First-principles data

GaN(0001)/TiCu2Al interface / r2SCAN with HSE06 band edges (remark: this method failed its lab check) / electron barrier 0.57 eV / hole barrier 2.58 eV
H-terminated diamond(100)/ZrIr2 interface / r2SCAN with HSE06 band edges (remark: this method failed its lab check) / electron barrier 4.07 eV / hole barrier 1.23 eV